We ran r2SCAN+rVV10 on the band of the N-H stretch of weakly hydrogen-bonded NH bonded to two Si (3 modes per cell) at the reacting site before the step N-H* + HfBr4 → N-HfBr3* + HBr on β-Si3N4(0001) with 6.0 NH2/nm² and 6.0 NH/nm² (in-plane cell area of 1.5 nm²) (remark: such values missed their lab check in r2SCAN+rVV10; rough for a hydrogen-bonded group) and found that its Morse-corrected vibrational frequency is 3222 cm-1.

When the reaction CH3CH2OH* → CH3CH2O* + H* on Ru(0001) precovered with 1.3 hfac per nm² (1.59 nm² cell, hfac: hexafluoroacetylacetonate) is calculated with RPBE//rev-vdW-DF2 (remark: the barrier may be too high, as the path starts above the reactants' lowest state), the intrinsic activation energy of the surface step, from the adsorbed reactant is 1.28 eV and the reverse E_a relative to isolated adsorbed products is 1.68 eV.

We ran r2SCAN+rVV10 on the etch step *Ga + *NH2 + HCl(g) + H2O(g) → *Ga-Cl + H2O(g) + NH3(g) (HCl turning NH2 into NH3, with H2O as the proton's relay) on GaN(0001) surface with 3/4 ML NH2 and 1/4 ML NH3 atop the surface Ga atoms (surface area of 1.05 nm² per cell) (remark: not checked against measurements; the polar slab has an unscreened field; the saddle may be that of another motion) and found that its E_act relative to an intermediate state is 1.19 eV, its energy of the transition state relative to the isolated reactants is -0.33 eV and its reverse barrier from the adsorbed products is 1.52 eV.

We ran DFT-PBEsol on (Sr, Hf) co-doped layered hexagonal GaN with 12.5% Sr and 12.5% Hf on the cation sites, layers held flat (unstressed, disorder represented by a single Ga36Sr6Hf6N48 quasirandom cell) (remark: not checked against measurements) and found that its energy difference from the wurtzite phase, E − E_wurtzite is 302.6 meV per formula unit.